Computed values

## trigonal LN, Y substitutional on Li (Y(Li))
r2SCAN with HSE06 band edges results
remark: a further charge may be stable
highest stable charge q: 2 e
lowest stable charge state: 1 e